Calculated properties

When the reaction Hf* + 4 F* + Zn(C2H5)2(g) → Hf vacancy + HfF3(C2H5)(g) + ZnF(C2H5)(g) at a top Hf atom (originally bonded to 6 F; already out on the surface, 6.3 Å from its lattice site) on fluorine-terminated m-HfO2(-111) with a F surface density of 18.3 nm⁻² (in a rebuilt form of the surface, 1.31 nm² cell) is calculated with rev-vdW-DF2//r2SCAN+rVV10 (remark: r2SCAN+rVV10 missed its lab check on which materials etch; the surface has many rebuilt forms, and lower ones may exist; the surface is metastable, as it has a lower form), the overall reaction energy, normalized per atom removed is 3.02 eV.